Simulation summary

hydroxylated bixbyite In2O3(111) substrate with 3.4 × 10¹⁴ bridging OH groups/cm², F atom (bonded to In of the surface; accepting 2 H bonds from O) of reacted HF (split into F (on In) and H (on O)), coverage 0.56 × 10¹⁴ cm⁻² | r²SCAN on r²SCAN+rVV10 geometries (remark: other products may be lower) | Q_Bader of F (ground state) -0.79 e | Q_Bader of F (final state, incl. core-hole charge) -0.01 e | Bader electrons gained by the adsorbate upon core-hole creation (overestimates the charge transfer) 0.23
clean (001) face of TiSi2 in the C54 structure, F atom (bonded to Si and Ti of the surface) of reacted SF4 (split into S (on Si and Ti), 3 × F (on Ti) and F (on Si and Ti)), coverage 0.64 × 10¹⁴ cm⁻² | r²SCAN on r²SCAN+rVV10 geometries (remark: the thin slab distorts; the surface is metastable, as it has a lower form; other products may be lower) | Q_Bader of F (ground state) -0.88 e | Q_Bader of F (final state, incl. core-hole charge) -0.12 e | Bader electrons gained by the adsorbate upon core-hole creation (overestimates the charge transfer) 0.29